Simulation summary

With harmonic phonons (r2SCAN, with PBEsol+U's Born charges), we obtain for MnTl₃O₄ (P6₃) a mean force constant of Tl by r2SCAN of 47 N/m and a lowest frequency by r2SCAN among the optical phonons at the zone's centre and the waves that double the cell of 13 cm⁻¹.